CrNbTe4, sheet, +1% biaxial strain in its plane | PBE | mean NN distance: 2.739 Å | thickness t measured between outermost atomic centres: 3.554 Å | minimum distance from Cr to its nearest neighbors: 2.727 Å | longest Cr bond length in the first coordination shell: 2.728 Å
tetragonal Zr₄CoAu in I422, under +2.4% shear between [100] and [001] | PBE | mean NN distance: 2.769 Å | minimum distance from Au to its nearest neighbors: 2.671 Å | longest Au bond length in the first coordination shell: 2.861 Å
monoclinic CdSnO₃ (cadmium metastannate) in C2/m, (001)-plane biaxial strain: +2%, cell clamped out of plane | LDA | mean NN distance: 2.052 Å | minimum distance from O to its nearest neighbors: 1.975 Å | longest O bond length in the first coordination shell: 2.231 Å
tetragonal dimolybdenum boride, (001)-plane biaxial strain: +2%, cell clamped out of plane | r²SCAN | mean NN distance: 2.401 Å | minimum distance from Mo to its nearest neighbors: 2.413 Å | longest Mo bond length in the first coordination shell: 3.058 Å
monoclinic Nb₂TiVO₈ in Cm, (001)-plane biaxial strain: -2.4%, cell clamped out of plane | PBEsol | mean NN distance: 1.868 Å | minimum distance from V to its nearest neighbors: 1.826 Å | longest V bond length in the first coordination shell: 2.172 Å
cubic BaCaFeNbO₆ in F4̄3m, cell parameters taken from SrCaFeNbO₆ | PBE | mean NN distance: 2.118 Å | average distance from the Ba site to its 12 nearest neighbors: 2.778 Å
tetragonal BiFeO₃ (bismuth ferrite) in P4mm, cell parameters taken from BiRuO₃ | PBEsol | mean NN distance: 2.034 Å | average distance from the Fe site to its 6 nearest neighbors: 1.992 Å
Ga₆Te₃SeS₂, freestanding sheet | PBE | mean NN distance: 2.488 Å | thickness t measured between outermost atomic centres: 5.292 Å | length of lattice vector a: 3.926 Å | b-axis lattice constant: 20.24 Å | average distance from the Ga site to its 4 nearest neighbors: 2.537 Å
monoclinic GeSiN₂O in Cc, (001)-plane biaxial strain: +3%, cell clamped out of plane | PBE | mean NN distance: 1.724 Å | minimum distance from O to its nearest neighbors: 1.651 Å | longest O bond length in the first coordination shell: 1.804 Å
ThCr2Si2-type PrCo2Si2 in I4/mmm, +1.6% biaxial strain in the (001) plane, other dimensions held | PBE | mean NN distance: 2.471 Å | minimum distance from Si to its nearest neighbors: 2.307 Å | longest Si bond length in the first coordination shell: 2.307 Å
orthorhombic InAl₂N₃ in Cmc2₁, (001)-plane biaxial strain: +2%, cell clamped out of plane | r²SCAN | mean NN distance: 1.963 Å | minimum distance from N to its nearest neighbors: 1.915 Å | longest N bond length in the first coordination shell: 1.924 Å
RbH8InN4 in P4/n, +1.5% biaxial strain in the (001) plane, other dimensions held | PBEsol | mean NN distance: 1.245 Å | minimum distance from H to its nearest neighbors: 1.028 Å | longest H bond length in the first coordination shell: 1.030 Å
orthorhombic CdGa₂Bi₂ in Cmmm, cell parameters taken from CdAl₂Bi₂ | r²SCAN | mean NN distance: 2.880 Å | average distance from the Ga site to its 8 nearest neighbors: 3.064 Å
hexagonal Ti₆AlSiC₄ in P6̄m2, uniaxial strain ∥ [11̄00]: +2%, transverse dimensions constant | PBE | mean NN distance: 2.228 Å | minimum distance from Si to its nearest neighbors: 2.722 Å | longest Si bond length in the first coordination shell: 2.729 Å
hexagonal HfWO₂ in P6̄, cell parameters taken from TiWO₂ | PBE | mean NN distance: 2.104 Å | mean first-shell distance ⟨R⟩ for the Hf site: 2.126 Å
cubic HgI (mercurous iodide) in Fm3̄m | r2SCAN+D3(BJ) | mean NN distance: 3.214 Å | length of lattice vector a: 6.427 Å | shortest distance between mercury and a neighbouring atom: 3.214 Å